- molybdenum monophosphide (P6̄m2), freestanding 0.65 nm thick membrane with (112̄0) surface orientation, made, 4 monolayers: PBEsol + non-self-consistent spin-orbit coupling on rescaled r2SCAN geometries N(EF) 0.728 states/(eV atom)